At the MACE-MPA-0 (machine-learned potential) level, HfGeSi4N8 [Pm, #6] (remark: doubtful: the cell and its end members may not have kept one structure) shows an energy of mixing from GeSi2N4 and HfSi2N4 in the P21/m structure of 24.79 meV/atom.